DFT results

r²SCAN gives Ti3NbPd (C2/m) a resistivity times mean free path along worst axis of 23.0 ×10⁻¹⁶ Ω m². r²SCAN predicts that YbZnSn (P6_3mc) has a resistivity times mean free path along worst axis of 74.0 ×10⁻¹⁶ Ω m². r²SCAN gives Y3SeS2 (P-3m1) a resistivity times mean free path along worst axis of 13.9 ×10⁻¹⁶ Ω m². r²SCAN gives YZrS (P4/nmm) a resistivity times mean free path along worst axis of 36.7 ×10⁻¹⁶ Ω m².